Calculated properties

Crystal, Space group, System, Theory, Result
Co2NiAg, Pmm2, -, MACE-MPA-0 (machine-learned potential), bulk modulus K 147 GPa
Mg3Cu2O4Cl2, No. 139, at 12 GPa, GGA-PBEsol, calculated VBM–CBM gap 0.0 eV
MnO, R-3m, -, GGA-PBE, electron effective mass m* 0.32 m_0
MgZn5O6, No. 21, -1.5% uniaxial strain along [001], r²SCAN+rVV10, calculated VBM–CBM gap 1.5 eV